[the study of adsorption in HSE06 (starting from r2SCAN+rVV10's structures)] rhombohedral ordered AlSb0.5P0.5 (space group R3m, rhombohedral), (11-20) surface: DFT-HSE06 adsorption energy of atomic oxygen = -0.08 eV
[r2SCAN+rVV10] orthorhombic La3CuSi2 (space group Pnma, orthorhombic), (102) surface: surface energy per unit area = 1.07 J/m2
[r²SCAN] monoclinic Ba6Pt3Au (space group P21/m, monoclinic): net magnetization = 0.00 μB/atom
[r2SCAN+rVV10] cubic Sb5Se8 (space group F-43m, cubic), (100) surface: work function = 4.79 eV
[HSE06, as a correction to r2SCAN+rVV10] Sr2HfS4 (space group Pbca), (001) surface: ionisation potential at the HSE06 level = 5.14 eV, HSE06 electron affinity of the most stable surface = 2.73 eV
[r2SCANh] Bi6TeO12 (space group R-3): computed smallest direct gap = 3.93 eV, bandgap calculated with spin–orbit coupling (SOC) = 3.49 eV, ρ = 8.79 g/cm^3
[HSE] orthorhombic BiInTe (space group Pnma, orthorhombic): computed smallest direct gap = 1.07 eV, bandgap calculated with spin–orbit coupling (SOC) = 0.51 eV
[r2SCAN+rVV10] monoclinic MnTa2Te6 (space group C2/m, monoclinic): ρ = 8.12 g/cm^3, E_hull (compound itself excluded from the hull) = 21 meV per atom, cohesive energy of the solid = 4.27 eV/atom, N(E_F) = 0.42 per eV per atom
[r2SCAN+rVV10] monoclinic CaBiO3 (space group P21/c, monoclinic): mean atomic volume = 14.2 Å3/atom
[the study of a defect (r2SCAN+rVV10, against HSE06's band edges)] monoclinic Ag2InGaTe2Se2 (space group C2, monoclinic), N in an interstitial position: defect formation energy at mid-gap under the most favorable growth conditions = 3.42 eV, energy to form the interstitial from its elemental reservoir at a mid-gap Fermi level = 2.39 eV
[r²SCAN] Hf2Ti3N4 (space group P-3m1): formation energy per atom = -1.75 eV/atom
[r²SCAN] Gd3GaO (space group Pm-3m): net magnetization = 0.00 μB/atom